Calculated properties

SrPbBi₂ intermetallic [#123] | r2SCAN+rVV10 | K0 44 GPa
Y2O2Se [I4/mmm] | r2SCAN+rVV10 | K0 93 GPa
HfTiTc intermetallic [#107], spin-paired calculation | r²SCAN | K0 150 GPa
La₁₂W₄O₂₅Cl₁₀ [#1] | r2SCAN+rVV10 | K0 93 GPa
ZrMnNi4 [F-43m] | r²SCAN | K0 182 GPa
Na2W3S4 [R-3] | r²SCAN | K0 58 GPa
Li₂WSiN₄ [#121] | r2SCAN+rVV10 | K0 124 GPa
Hf₂AlN MAX phase [#194] | r²SCAN | K0 166 GPa
Zr₈N₇ (zirconium nitride) [#225] | r²SCAN | K0 237 GPa
gadolinium oxyhydride [#129] | r²SCAN | K0 94 GPa
La₂MgO₄ (lanthanum magnesium oxide) [#64] | r²SCAN | K0 129 GPa
V₄SiC₃ [#194] | r²SCAN | K0 253 GPa
Sr₃In₂O₆ (strontium indium oxide) [#167] | r²SCAN | K0 103 GPa
Ba3ScPt2Zn2O3 [P4/mmm] | r²SCAN | K0 72 GPa
Al5Rh3O12 [R3] | r²SCAN | K0 249 GPa
Mg4Sn2Te3I6 [P-3m1] | r2SCAN+rVV10 | K0 22 GPa
TiSnO₄ (titanium tin oxide) [#13] | r²SCAN | K0 216 GPa
KYMgCdSeS₃ [#160] | r2SCAN+rVV10 | K0 51 GPa
BeGa₂O₄ (beryllium gallium oxide) [#62] | r²SCAN | K0 220 GPa
OsIr₂ intermetallic [#151] | r2SCAN+rVV10 | K0 407 GPa
V₄Au₂C₃ (vanadium gold carbide) [#187] | r²SCAN | K0 223 GPa
CsLaZnTe3 [Cmcm] | r2SCAN+rVV10 | K0 20 GPa
LaNiF6 [P-1] | r2SCAN+U | K0 81 GPa
Li₂CdSnTe₄ (lithium cadmium tin telluride) [#31] | r2SCAN+rVV10 | K0 27 GPa
LuIr₃Sn₂ intermetallic [#183] | r²SCAN | K0 148 GPa
FeRu₂OsGeSi₃ [#4] | r²SCAN | K0 205 GPa
B2 ScAl [#221] | r²SCAN | K0 82 GPa
VSi₂O₆ [#2] | r2SCAN+U | K0 46 GPa
KNi₂AlO₆ (potassium nickel aluminum oxide) [#162] | r2SCAN+U | K0 73 GPa
ThPa₃NbV₄Si₃O₂₈ [#1] | r2SCAN+U | K0 68 GPa
nickel metavanadate [#10] | r2SCAN+U | K0 49 GPa
W₃TcC₄ (tungsten technetium carbide) [#187] | r²SCAN | K0 400 GPa